{"compound": "the gas-phase ion-pair formation e⁻ + SiF3(NEtMe) → SiF3⁻ + NEtMe⁺ (rearranged) + e⁻", "method": "B2GP-PLYP-D3(BJ)//ωB97X-D3(BJ)", "remark": "not checked against measurements", "thermochemical threshold energy at 0 K [eV]": 7.35}
{"compound": "(Li, Nb)-codoped w-GaN with Li on 12.5% and Nb on 12.5% of cation sites", "system": "fully relaxed, one Ga36Li6Nb6N48 SQS, uniform switching through the layered hexagonal (P6_3/mmc) structure", "method": "DFT-PBEsol", "remark": "the same calculation in r2SCAN+rVV10 missed its lab check; real films switch at far lower fields", "intrinsic coercive field from the path's steepest slope (forward) [MV/cm]": 19.6, "intrinsic coercive field from the path's steepest slope (backward) [MV/cm]": 18.6}
{"compound": "gas-phase dissociative electron attachment e⁻ + PCl2(NHtBu) → PCl(NHtBu) + Cl⁻", "method": "PBE0-D3(BJ)//ωB97X-D3(BJ)", "remark": "not checked against measurements", "thermochemical threshold energy at 0 K [eV]": -0.08}
{"compound": "bare (111)-oriented copper surface", "system": "O atom (bonded to O, and to 2 Cu of the surface; one of 2 alike) of intact adsorbed O2, at a coverage of 1.14/nm²", "method": "RPBE ΔSCF on r2SCAN+rVV10 geometries", "core-level O 1s binding energy (from the Fermi level, calibrated to one measured line) [eV]": 530.28}
{"compound": "dissociation of adsorbed SiF4 into SiF3* and F* on Si-terminated CoSi2(111)", "method": "harmonic transition-state theory on RPBE//rev-vdW-DF2", "log10 of the forward rate constant in s⁻¹ (200 °C)": -2.0, "log10 of the forward rate constant in s⁻¹ (300 °C)": 0.5, "log10 of the forward rate constant in s⁻¹ (400 °C)": 2.2, "log10 of the backward rate constant in s⁻¹ (300 °C, per site at unit coverages)": -0.4, "log10 of the reaction probability per collision from the gas (300 °C)": -15.4}
{"compound": "La,Y-codoped m-Hf0.5Zr0.5O2 (P21/c), 3.12% La and 3.12% Y per cation site, compensating V_O on 1.56% of O sites", "system": "stress-free, Hf15Zr15LaYO63 SQS supercell, one configuration", "method": "DFT-PBEsol", "mean static permittivity (at fixed strain)": 19.8, "lowest principal static permittivity (at fixed strain)": 16.6, "middle principal static permittivity (at fixed strain)": 20.8, "highest principal static permittivity (at fixed strain)": 22.0}
{"compound": "step in which adsorbed CH3CH2CO and adsorbed O react to give adsorbed CH3CHCO and adsorbed OH on Co(0001)", "method": "rev-vdW-DF2", "remark": "not checked against measurements", "reaction energy (each species adsorbed separately) [eV]": 0.37}
{"compound": "HBr adsorbed on Si-terminated Mo3Si(110)", "method": "RPBE//rev-vdW-DF2", "remark": "the same calculation in rev-vdW-DF2 missed its lab check; some starts fell apart, so it may be short-lived", "adsorption energy (negative if bound) [eV]": 0.09}
{"compound": "TiN(111) capped by 1 ML O in the next-layer N positions, with one in three O bearing H", "system": "reaction O-H* + MoOF4 → O-MoOF3* + HF, A = 0.93 nm² per cell", "method": "rev-vdW-DF2//r2SCAN+rVV10", "remark": "r2SCAN+rVV10 missed its lab check on barriers; crowded by its periodic images; the adsorbed molecule is an ion", "activation barrier (from the adsorbed state) [eV]": 0.39}
{"compound": "Al(CH3)2F on Al-terminated RuAl(100)", "method": "RPBE//rev-vdW-DF2", "remark": "the same calculation in rev-vdW-DF2 missed its lab check", "adsorption energy (negative if bound) [eV]": -1.10, "formation energy (against Al(s), CH4(g), HF(g) and H2(g)) [eV]": -1.06}
{"compound": "ionization of the monoanion [WO(OH)4(H2O)]⁻ to the dianion [WO(OH)5]²⁻ and H⁺ in aqueous media", "method": "PBE0-D3(BJ)/SMD//B3LYP-D4 with no outer waters and a literature proton hydration energy", "remark": "the same calculation in ωB97M-V/SMD missed its lab check; the method's mean absolute error on like measurements is 4.1 log units", "pKa at 25 °C": 19.0}
{"compound": "SiCl4 + clean bixbyite In2O3(111) system", "system": "molecularly adsorbed at 0.56 per nm²", "method": "r2SCAN+rVV10", "remark": "at best metastable, as a reacted form is lower in r2SCAN+rVV10", "shortest bond from adsorbate Cl to surface In [Å]": 3.10, "largest change in Si-Cl bond length on adsorption [Å]": 0.016}
{"compound": "the reaction Co(C2H5)Cl* + H* → CoCl* + C2H6* on Al/Co-terminated CoAl(110)", "method": "harmonic transition-state theory on RPBE//rev-vdW-DF2", "remark": "the program warned about an electronic state; only an estimate, as no saddle converged", "log10 of the forward rate constant in s⁻¹ (200 °C, per site at unit coverages)": 10.1, "log10 of the forward rate constant in s⁻¹ (300 °C, per site at unit coverages)": 10.7, "log10 of the forward rate constant in s⁻¹ (400 °C, per site at unit coverages)": 11.1, "log10 of the backward rate constant in s⁻¹ (300 °C, per site at unit coverages)": 6.0}
{"compound": "CHCO* dissociation to CHC* + O* at the (0001) surface of ruthenium", "method": "RPBE//rev-vdW-DF2", "remark": "not checked against measurements", "reaction energy (each species adsorbed separately) [eV]": -0.65}
{"compound": "amorphous InGaZnO4 of low density (4.75 g/cm³)", "system": "H atom (neighbours Ga at 1.54 Å (which has 3 O), Zn at 2.00 Å (4 O); nearest O at 2.47 and 2.75 Å; H at 2.19 Å) at an O vacancy holding two H (charge 0; as two H on metals; the missing O was bonded to 2 In, 1 Ga and 1 Zn; nearest metals Zn at 2.0 Å, Ga at 2.4 Å, In at 2.5 Å, In at 2.5 Å and Ga at 3.3 Å)", "method": "DFT-r2SCAN", "remark": "such values missed their lab check, which had only other elements; a learned potential made the glass", "quadrupole coupling C_Q of ²H [MHz]": 0.095, "field-gradient asymmetry η": 0.01}
{"compound": "AA-stacked bilayer 1T-HfSe2", "system": "anion positions in capital letters, lowest atomic plane first", "method": "optB86b-vdW", "remark": "not checked against measurements; sensitive to the choice of valence shells", "interlayer spacing between the facing atomic planes [Å]": 3.027}